Relaxed structures from a DFT study of these cases:
- (cyclopentadienyl)tris(dimethylamido)zirconium adsorbed on a full inhibitor layer of aniline (bound by aniline → C6H6N* + ½ H2; 4.5 per nm²) on bare TiN(100)
- the reaction ZrCp(NMe2)3 → Zr(C5H5)(NMe2)2* + NMe2* (ZrCp(NMe2)3 = (cyclopentadienyl)tris(dimethylamido)zirconium) at a full inhibitor layer of aniline (bound by aniline → C6H6N* + ½ H2; 4.5 per nm²) on bare TiN(100)
- the reaction [C6H6N]* + ZrCp(NMe2)3 → NMe2* + [C6H6N]Zr(C5H5)(NMe2)2 (ZrCp(NMe2)3 = (cyclopentadienyl)tris(dimethylamido)zirconium) at a full inhibitor layer of aniline (bound by aniline → C6H6N* + ½ H2; 4.5 per nm²) on bare TiN(100)
- (cyclopentadienyl)tris(dimethylamido)zirconium adsorbed on a full inhibitor layer of aniline (bound by aniline → C6H6N* + ½ H2; 4.5 per nm²), less one molecule per cell, on bare TiN(100)
- the reaction ZrCp(NMe2)3 → Zr(C5H5)(NMe2)2* + NMe2* (ZrCp(NMe2)3 = (cyclopentadienyl)tris(dimethylamido)zirconium) at a full inhibitor layer of aniline (bound by aniline → C6H6N* + ½ H2; 4.5 per nm²), less one molecule per cell, on bare TiN(100)
- the reaction [C6H6N]* + ZrCp(NMe2)3 → NMe2* + [C6H6N]Zr(C5H5)(NMe2)2* (ZrCp(NMe2)3 = (cyclopentadienyl)tris(dimethylamido)zirconium) at a full inhibitor layer of aniline (bound by aniline → C6H6N* + ½ H2; 4.5 per nm²), less one molecule per cell, on bare TiN(100)

They can include metastable forms and reference structures, such as a clean host or a free molecule. Learned potentials proposed many of the starting structures, and made any amorphous part.

A slab (C42H42N87Ti80), relaxed in r2SCAN+rVV10 with the first 80 atoms held:
251
Lattice="13.3585 0 0 0 13.3585 0 0 0 27.5" pbc="T T F"
N 0 0 6
N 6.679 0 6
Ti 4.676 0.668 6
Ti 11.355 0.668 6
N 2.672 1.336 6
N 9.351 1.336 6
Ti 0.668 2.004 6
Ti 7.347 2.004 6
N 5.343 2.672 6
N 12.023 2.672 6
Ti 3.34 3.34 6
Ti 10.019 3.34 6
N 1.336 4.008 6
N 8.015 4.008 6
Ti 6.011 4.676 6
Ti 12.691 4.676 6
N 4.008 5.343 6
N 10.687 5.343 6
Ti 2.004 6.011 6
Ti 8.683 6.011 6
N 0 6.679 6
N 6.679 6.679 6
Ti 4.676 7.347 6
Ti 11.355 7.347 6
N 2.672 8.015 6
N 9.351 8.015 6
Ti 0.668 8.683 6
Ti 7.347 8.683 6
N 5.343 9.351 6
N 12.023 9.351 6
Ti 3.34 10.019 6
Ti 10.019 10.019 6
N 1.336 10.687 6
N 8.015 10.687 6
Ti 6.011 11.355 6
Ti 12.691 11.355 6
N 4.008 12.023 6
N 10.687 12.023 6
Ti 2.004 12.691 6
Ti 8.683 12.691 6
Ti 0 0 8.112
Ti 6.679 0 8.112
N 4.676 0.668 8.112
N 11.355 0.668 8.112
Ti 2.672 1.336 8.112
Ti 9.351 1.336 8.112
N 0.668 2.004 8.112
N 7.347 2.004 8.112
Ti 5.343 2.672 8.112
Ti 12.023 2.672 8.112
N 3.34 3.34 8.112
N 10.019 3.34 8.112
Ti 1.336 4.008 8.112
Ti 8.015 4.008 8.112
N 6.011 4.676 8.112
N 12.691 4.676 8.112
Ti 4.008 5.343 8.112
Ti 10.687 5.343 8.112
N 2.004 6.011 8.112
N 8.683 6.011 8.112
Ti 0 6.679 8.112
Ti 6.679 6.679 8.112
N 4.676 7.347 8.112
N 11.355 7.347 8.112
Ti 2.672 8.015 8.112
Ti 9.351 8.015 8.112
N 0.668 8.683 8.112
N 7.347 8.683 8.112
Ti 5.343 9.351 8.112
Ti 12.023 9.351 8.112
N 3.34 10.019 8.112
N 10.019 10.019 8.112
Ti 1.336 10.687 8.112
Ti 8.015 10.687 8.112
N 6.011 11.355 8.112
N 12.691 11.355 8.112
Ti 4.008 12.023 8.112
Ti 10.687 12.023 8.112
N 2.004 12.691 8.112
N 8.683 12.691 8.112
N -0.001 0.006 10.238
Ti 4.699 0.653 10.218
Ti 11.348 0.665 10.232
N 2.681 1.331 10.235
N 9.353 1.331 10.234
Ti 0.683 2.036 10.215
Ti 7.36 2 10.233
N 5.343 2.678 10.244
N 12.017 2.679 10.238
Ti 3.318 3.355 10.222
Ti 9.991 3.357 10.219
Ti 6.055 4.69 10.23
Ti 12.729 4.689 10.225
N 10.685 5.347 10.249
Ti 1.961 5.998 10.227
Ti 8.639 6.007 10.221
Ti 4.701 7.331 10.226
Ti 11.382 7.336 10.222
N 2.678 8.006 10.242
N 9.356 8.01 10.24
Ti 0.672 8.679 10.231
Ti 7.346 8.681 10.234
N 5.336 9.357 10.245
N 12.015 9.35 10.24
Ti 3.309 10.033 10.232
Ti 9.987 10.034 10.219
Ti 12.729 11.334 10.221
Ti 6.049 11.366 10.234
N 4.014 12.021 10.247
N 10.687 12.023 10.244
Ti 1.991 12.674 10.222
Ti 8.641 12.682 10.219
N 6.677 0.006 10.259
N 1.339 4.009 10.255
N 8.018 4.002 10.255
N 4.007 5.344 10.251
N 6.677 6.686 10.261
N 13.357 6.685 10.26
N 1.338 10.68 10.258
N 8.015 10.681 10.255
Ti 9.353 1.334 12.235
Ti 2.679 1.353 12.225
Ti 5.357 2.661 12.225
Ti 12.028 2.663 12.221
Ti 3.996 5.341 12.245
Ti 10.681 5.35 12.237
Ti 2.662 8.022 12.23
Ti 9.342 8.022 12.228
Ti 5.353 9.346 12.23
Ti 12.031 9.351 12.23
Ti 3.987 12.029 12.247
Ti 10.69 12.027 12.228
Ti 13.354 13.356 12.221
N 4.648 0.669 12.323
N 0.662 1.996 12.327
N 7.352 2.003 12.326
N 3.363 3.328 12.344
N 10.042 3.337 12.328
N 6.01 4.677 12.336
N 12.679 4.68 12.334
N 2.016 6.008 12.339
N 8.695 6.017 12.328
N 4.647 7.347 12.334
N 11.326 7.349 12.331
N 0.67 8.681 12.327
N 7.35 8.687 12.336
N 10.039 10.015 12.33
N 6.007 11.358 12.34
N 2.002 12.705 12.343
N 8.697 12.697 12.321
N 11.358 0.669 12.391
N 3.349 10.016 12.358
N 12.678 11.363 12.354
Ti 1.351 3.983 12.539
Ti 8.05 4 12.524
Ti 6.653 6.668 12.524
Ti 13.332 6.664 12.528
Ti 1.347 10.683 12.525
Ti 8.051 10.686 12.538
Ti 6.651 13.347 12.517
H 2.069 1.333 14.362
H 9.755 1.875 14.367
H 2.88 8.571 14.45
N 6.572 0.182 14.484
N 1.343 3.94 14.501
N 8.108 3.998 14.494
H 5.044 4.642 14.493
N 6.601 6.825 14.501
N 13.284 6.836 14.496
H 9.604 8.499 14.452
N 1.268 10.721 14.517
N 8.128 10.753 14.499
H 11.775 4.613 14.612
H 5.183 11.249 14.619
H 7.122 0.99 14.77
H 7.67 4.847 14.846
H 1.074 4.861 14.846
H 0.506 7.623 14.781
H 7.196 7.589 14.819
H 7.712 11.632 14.809
H 0.733 11.517 14.854
C 9.269 2.028 15.329
C 1.937 1.734 15.363
C 2.46 8.802 15.426
C 9.209 8.777 15.429
C 1.512 3.065 15.543
C 8.467 3.172 15.523
C 5.116 5.141 15.454
C 5.155 11.848 15.525
C 11.863 5.153 15.55
C 5.927 6.288 15.574
C 12.638 6.328 15.601
C 1.659 9.952 15.579
C 8.487 9.979 15.572
C 5.851 13.072 15.561
H 10.234 0.319 16.186
H 2.521 13.231 16.243
H 3.439 7.137 16.341
C 2.157 0.878 16.43
C 9.612 1.187 16.38
H 3.924 3.666 16.442
H 10.064 7.052 16.359
C 2.835 8.02 16.508
C 9.524 7.977 16.516
H 10.766 3.685 16.648
C 4.514 4.566 16.564
H 4.09 10.364 16.634
C 11.315 4.614 16.706
C 4.563 11.335 16.672
C 5.852 0.429 16.775
H 6.359 1.386 16.815
C 8.066 3.449 16.85
C 1.285 3.479 16.874
C 6.071 6.847 16.862
C 12.788 6.955 16.854
H -0.001 7.875 16.91
C 1.282 10.287 16.899
C 8.139 10.36 16.887
H 7.469 4.336 17.039
H 6.677 7.739 16.98
H 7.59 11.285 17.033
H 0.954 4.497 17.053
H 0.679 11.176 17.056
C 1.934 1.313 17.731
C 9.188 1.468 17.673
C 4.679 5.122 17.828
C 2.459 8.376 17.798
C 9.159 8.365 17.8
C 1.49 2.618 17.937
C 8.428 2.618 17.894
C 11.49 5.236 17.938
C 4.603 12.038 17.87
C 5.24 13.277 17.905
C 5.462 6.268 17.962
C 12.228 6.415 17.998
C 1.687 9.523 17.98
C 8.476 9.568 17.971
H 9.455 0.814 18.492
H 2.114 0.647 18.567
H 9.407 7.739 18.647
H 2.76 7.766 18.64
H 4.206 4.666 18.689
H 5.266 0.493 18.825
H 11.061 4.8 18.832
H 4.142 11.623 18.759
H 8.103 2.864 18.898
H 1.303 2.975 18.944
H 5.599 6.724 18.937
H 12.369 6.926 18.944
H 1.386 9.821 18.978
H 8.188 9.892 18.966

A slab (C53H65N90Ti80Zr), relaxed in r2SCAN+rVV10 with the first 80 atoms held:
289
Lattice="13.3585 0 0 0 13.3585 0 0 0 32.5" pbc="T T F"
N 0 0 6
N 6.679 0 6
Ti 4.676 0.668 6
Ti 11.355 0.668 6
N 2.672 1.336 6
N 9.351 1.336 6
Ti 0.668 2.004 6
Ti 7.347 2.004 6
N 5.343 2.672 6
N 12.023 2.672 6
Ti 3.34 3.34 6
Ti 10.019 3.34 6
N 1.336 4.008 6
N 8.015 4.008 6
Ti 6.011 4.676 6
Ti 12.691 4.676 6
N 4.008 5.343 6
N 10.687 5.343 6
Ti 2.004 6.011 6
Ti 8.683 6.011 6
N 0 6.679 6
N 6.679 6.679 6
Ti 4.676 7.347 6
Ti 11.355 7.347 6
N 2.672 8.015 6
N 9.351 8.015 6
Ti 0.668 8.683 6
Ti 7.347 8.683 6
N 5.343 9.351 6
N 12.023 9.351 6
Ti 3.34 10.019 6
Ti 10.019 10.019 6
N 1.336 10.687 6
N 8.015 10.687 6
Ti 6.011 11.355 6
Ti 12.691 11.355 6
N 4.008 12.023 6
N 10.687 12.023 6
Ti 2.004 12.691 6
Ti 8.683 12.691 6
Ti 0 0 8.112
Ti 6.679 0 8.112
N 4.676 0.668 8.112
N 11.355 0.668 8.112
Ti 2.672 1.336 8.112
Ti 9.351 1.336 8.112
N 0.668 2.004 8.112
N 7.347 2.004 8.112
Ti 5.343 2.672 8.112
Ti 12.023 2.672 8.112
N 3.34 3.34 8.112
N 10.019 3.34 8.112
Ti 1.336 4.008 8.112
Ti 8.015 4.008 8.112
N 6.011 4.676 8.112
N 12.691 4.676 8.112
Ti 4.008 5.343 8.112
Ti 10.687 5.343 8.112
N 2.004 6.011 8.112
N 8.683 6.011 8.112
Ti 0 6.679 8.112
Ti 6.679 6.679 8.112
N 4.676 7.347 8.112
N 11.355 7.347 8.112
Ti 2.672 8.015 8.112
Ti 9.351 8.015 8.112
N 0.668 8.683 8.112
N 7.347 8.683 8.112
Ti 5.343 9.351 8.112
Ti 12.023 9.351 8.112
N 3.34 10.019 8.112
N 10.019 10.019 8.112
Ti 1.336 10.687 8.112
Ti 8.015 10.687 8.112
N 6.011 11.355 8.112
N 12.691 11.355 8.112
Ti 4.008 12.023 8.112
Ti 10.687 12.023 8.112
N 2.004 12.691 8.112
N 8.683 12.691 8.112
N -0.001 0 10.237
Ti 4.702 0.654 10.22
Ti 11.363 0.694 10.221
N 9.349 1.331 10.239
Ti 0.643 2.014 10.217
Ti 7.349 2.006 10.238
N 5.347 2.677 10.238
N 12.015 2.675 10.249
Ti 3.341 3.335 10.236
Ti 10.02 3.346 10.232
N 1.338 4.008 10.241
Ti 6.049 4.69 10.231
Ti 12.686 4.653 10.234
N 4.003 5.343 10.249
N 10.679 5.346 10.238
Ti 1.955 6.029 10.229
Ti 8.641 5.996 10.222
Ti 4.701 7.331 10.217
Ti 11.4 7.331 10.219
N 2.678 8.011 10.234
N 9.361 8.006 10.242
Ti 0.673 8.689 10.227
Ti 7.349 8.684 10.225
N 5.337 9.358 10.241
N 12.017 9.352 10.235
Ti 3.305 10.028 10.224
Ti 9.986 10.035 10.221
Ti 12.726 11.341 10.225
Ti 6.053 11.366 10.238
N 4.015 12.019 10.245
N 10.69 12.03 10.245
Ti 1.997 12.688 10.232
Ti 8.649 12.677 10.221
N 6.681 0.004 10.262
N 2.672 1.333 10.252
N 8.022 3.999 10.262
N 6.679 6.685 10.26
N 13.356 6.675 10.261
N 1.339 10.688 10.259
N 8.015 10.683 10.257
Ti 0.005 -0.001 12.233
Ti 9.343 1.34 12.228
Ti 5.352 2.672 12.226
Ti 1.334 4.006 12.239
Ti 4 5.346 12.234
Ti 10.687 5.345 12.231
Ti 2.654 8.016 12.225
Ti 9.358 8.014 12.226
Ti 5.347 9.344 12.219
Ti 12.043 9.348 12.221
Ti 3.987 12.028 12.237
Ti 10.683 12.014 12.235
N 4.653 0.666 12.31
N 11.349 0.658 12.315
Ti 2.675 1.355 12.275
N 0.685 1.995 12.309
N 7.351 2.005 12.336
N 10.024 3.338 12.332
N 12.683 4.66 12.345
N 8.694 6.019 12.321
N 4.645 7.349 12.324
N 11.35 7.351 12.307
N 0.672 8.693 12.318
N 7.354 8.686 12.302
N 3.354 10.012 12.347
N 10.033 10.003 12.322
N 8.705 12.691 12.331
N 3.347 3.347 12.37
N 6.003 4.687 12.359
N 1.999 6.011 12.387
N 6.014 11.347 12.366
N 12.68 11.361 12.355
N 2.006 12.701 12.352
Ti 8.033 4.011 12.543
Ti 6.66 6.684 12.488
Ti 13.327 6.665 12.547
Ti 1.355 10.686 12.517
Ti 8.055 10.674 12.537
Ti 6.657 13.336 12.534
Ti 12.025 2.649 12.58
H 10.81 10.91 14.296
H 3.724 1.45 14.405
N 6.551 0.2 14.496
H 9.485 1.798 14.472
N 12.157 2.418 14.477
N 8.048 4.053 14.52
H 10.683 5.721 14.494
N 13.144 6.859 14.508
N 6.665 7.036 14.474
H 2.787 8.476 14.463
N 8.139 10.636 14.526
N 1.376 10.769 14.523
H 12.013 0.321 14.62
H 5.217 11.223 14.601
H 7.225 7.865 14.661
H 7.058 1.037 14.777
H 5.173 4.839 14.781
H 7.604 4.916 14.826
H 0.306 0.98 14.858
H 2.784 3.731 14.854
H 0.636 7.26 14.903
H 7.204 10.591 14.928
H 0.97 11.642 14.852
C 12.588 1.156 15.039
H 12.62 4.372 15.127
C 2.966 1.609 15.173
C 10.817 6.544 15.193
C 12.079 7.151 15.339
C 10.403 11.166 15.27
C 9.092 2.069 15.449
C 12.033 3.501 15.436
C 2.451 8.789 15.449
C 2.503 2.891 15.482
H 10.991 3.82 15.547
C 9.027 10.976 15.514
C 8.386 3.277 15.597
C 6.072 6.608 15.631
C 1.762 10.011 15.591
C 5.309 11.741 15.552
C 5.972 12.985 15.597
C 5.298 5.429 15.686
H 3.033 12.92 15.843
H 8.819 6.329 15.915
C 2.647 0.556 16.035
C 9.765 6.837 16.049
H 12.443 1.123 16.123
H 12.337 11.596 16.051
C 11.284 11.5 16.287
H 9.962 0.351 16.364
H 12.384 3.181 16.42
H 3.337 7.082 16.381
C 12.226 8.053 16.408
C 9.424 1.274 16.531
C 2.8 8.009 16.54
C 1.744 3.123 16.615
H 13.191 8.519 16.566
H 4.349 10.171 16.645
C 4.819 11.144 16.708
H 1.419 4.131 16.847
C 6.266 7.313 16.841
H 6.844 8.233 16.817
C 6.04 0.273 16.851
H 6.512 1.248 16.907
C 8.058 3.66 16.918
H 4.253 4.027 16.915
C 4.802 4.959 16.895
C 1.484 10.417 16.916
C 8.596 11.144 16.851
H 7.529 4.592 17.079
C 9.935 7.737 17.095
H 7.544 11.009 17.083
H 0.971 11.361 17.067
C 1.885 0.782 17.163
H 12.952 5.309 17.165
C 11.18 8.328 17.271
C 1.408 2.071 17.487
C 10.838 11.675 17.59
C 9.073 1.658 17.82
H 9.119 7.948 17.774
C 2.498 8.427 17.833
H 1.672 13.32 17.842
C 9.482 11.483 17.857
C 4.93 11.782 17.938
C 8.396 2.863 17.999
C 5.755 6.842 18.037
C 1.843 9.645 18.006
C 5.531 13.04 17.991
C 5.024 5.655 18.079
H 11.343 9.016 18.091
H 10.806 4.06 18.183
C 12.587 5.404 18.174
H 11.53 11.936 18.382
N 0.655 2.287 18.611
H 9.309 1.018 18.661
C 11.446 4.757 18.708
H 2.796 7.823 18.682
H 4.542 11.311 18.833
H 5.605 0.21 18.936
H 5.93 7.407 18.946
H 9.104 11.604 18.867
H 8.119 3.189 18.997
H 4.64 5.272 19.017
H 1.609 9.999 19.004
H 0.479 1.397 19.074
H 0.637 6.867 19.053
C 13.128 6.236 19.172
H 11.158 2.023 19.891
Zr 0.036 3.818 19.983
C 11.284 5.194 20.043
C 12.331 6.102 20.334
H 3.566 3.538 20.631
H 10.506 4.88 20.723
H 3.217 6.017 20.762
H 2.183 2.478 20.914
N 1.712 4.541 20.912
C 11.346 1.88 20.961
H 11.415 0.794 21.132
H 1.595 6.621 21.14
C 2.625 3.441 21.192
C 2.29 5.8 21.314
H 12.493 6.597 21.28
N 12.558 2.557 21.373
H 10.458 2.243 21.503
H 2.874 3.39 22.262
H 2.548 5.793 22.383
C 12.804 2.425 22.789
H 12.909 1.369 23.081
H 0.362 2.947 23.067
H 11.98 2.844 23.388
